When Mg5InSn4 (space group P4/mmm) is calculated with DFT-r2SCAN, the width of the photon-energy range with hyperbolic dispersion is 0.00 eV and the ⟨ε2^inter⟩ (800–2500 nm) is 12.
We ran DFT-r2SCAN on LaAu7Ga5 (space group Imm2) and found that its width of the photon-energy range with hyperbolic dispersion is 0.00 eV and its ⟨ε2^inter⟩ (800–2500 nm) is 78.
When Pd4Te3Se2 (space group C2/m) is calculated with DFT-r2SCAN, the width of the photon-energy range with hyperbolic dispersion is 0.00 eV and the ⟨ε2^inter⟩ (800–2500 nm) is 62.
When Zn2In2Bi (space group P4/mbm) is calculated with DFT-r2SCAN, the width of the photon-energy range with hyperbolic dispersion is 0.00 eV and the ⟨ε2^inter⟩ (800–2500 nm) is 92.
We ran DFT-r2SCAN on Ti3PdO (space group Cmcm) and found that its width of the photon-energy range with hyperbolic dispersion is 0.00 eV and its ⟨ε2^inter⟩ (800–2500 nm) is 45.
When La4PtAg2In (space group R-3m) is calculated with DFT-r2SCAN, the width of the photon-energy range with hyperbolic dispersion is 0.00 eV and the ⟨ε2^inter⟩ (800–2500 nm) is 34.
We ran DFT-r2SCAN on Sr2Ag5In4 (space group Fmmm) and found that its width of the photon-energy range with hyperbolic dispersion is 0.00 eV and its ⟨ε2^inter⟩ (800–2500 nm) is 45.
When La2Mg3Pd2Al (space group Cm) is calculated with DFT-r2SCAN, the width of the photon-energy range with hyperbolic dispersion is 0.00 eV and the ⟨ε2^inter⟩ (800–2500 nm) is 37.
We ran DFT-r2SCAN on La2RuIr3 (space group P63/mmc) and found that its width of the photon-energy range with hyperbolic dispersion is 0.00 eV and its ⟨ε2^inter⟩ (800–2500 nm) is 54.
We ran DFT-r2SCAN on Ba2Au5Zn5 (space group Pmmm) and found that its width of the photon-energy range with hyperbolic dispersion is 0.00 eV and its ⟨ε2^inter⟩ (800–2500 nm) is 41.
We ran DFT-r2SCAN on Nb5Sb (space group Cmmm) and found that its width of the photon-energy range with hyperbolic dispersion is 0.00 eV and its ⟨ε2^inter⟩ (800–2500 nm) is 51.
We ran DFT-r2SCAN on Pd3RhTe6 (space group R3) and found that its width of the photon-energy range with hyperbolic dispersion is 0.00 eV and its ⟨ε2^inter⟩ (800–2500 nm) is 36.
When CaPdPtIn5 (space group Imm2) is calculated with DFT-r2SCAN, the width of the photon-energy range with hyperbolic dispersion is 0.00 eV and the ⟨ε2^inter⟩ (800–2500 nm) is 41.
When Au2ZnSn (space group Pmmn) is calculated with DFT-r2SCAN, the width of the photon-energy range with hyperbolic dispersion is 0.00 eV and the ⟨ε2^inter⟩ (800–2500 nm) is 36.
We ran DFT-r2SCAN on Sr2IrCuAl4 (space group Amm2) and found that its width of the photon-energy range with hyperbolic dispersion is 0.00 eV and its ⟨ε2^inter⟩ (800–2500 nm) is 35.
When Ca2Au3Ga5 (space group Ibam) is calculated with DFT-r2SCAN, the width of the photon-energy range with hyperbolic dispersion is 0.00 eV and the ⟨ε2^inter⟩ (800–2500 nm) is 39.
We ran DFT-r2SCAN on MgNb4Rh5 (space group P4/mmm) and found that its width of the photon-energy range with hyperbolic dispersion is 0.00 eV and its ⟨ε2^inter⟩ (800–2500 nm) is 31.
We ran DFT-r2SCAN on Hf2ZrS (space group Cmcm) and found that its width of the photon-energy range with hyperbolic dispersion is 0.00 eV and its ⟨ε2^inter⟩ (800–2500 nm) is 40.
When WRh2Zn (space group P4/mmm) is calculated with DFT-r2SCAN, the width of the photon-energy range with hyperbolic dispersion is 0.00 eV and the ⟨ε2^inter⟩ (800–2500 nm) is 28.
When La3CuAg2 (space group Cmmm) is calculated with DFT-r2SCAN, the width of the photon-energy range with hyperbolic dispersion is 0.00 eV and the ⟨ε2^inter⟩ (800–2500 nm) is 27.
When NiAgZn2 (space group P4/mmm) is calculated with DFT-r2SCAN, the width of the photon-energy range with hyperbolic dispersion is 0.00 eV and the ⟨ε2^inter⟩ (800–2500 nm) is 12.
When CaCu6Ga2 (space group P4/mmm) is calculated with DFT-r2SCAN, the width of the photon-energy range with hyperbolic dispersion is 0.00 eV and the ⟨ε2^inter⟩ (800–2500 nm) is 42.
We ran DFT-r2SCAN on Nb2PtSn (space group P4/mmm) and found that its width of the photon-energy range with hyperbolic dispersion is 0.00 eV and its ⟨ε2^inter⟩ (800–2500 nm) is 46.
We ran DFT-r2SCAN on NdPt5 (space group P6/mmm) and found that its width of the photon-energy range with hyperbolic dispersion is 0.00 eV and its ⟨ε2^inter⟩ (800–2500 nm) is 43.